Compound & Space group & Functional & Fermi-level density of states g(EF) in the presence of SOC [per eV per atom] \\
\hline
PtSbZr & Pnma & r2SCAN & 0.70 \\
Au6Ca2La & P6/mmm & r2SCAN & 0.56 \\